r²SCAN gives a Mg4Zn3O7(010) slab (C2/m) a surface energy γ of 1.0 J/m2.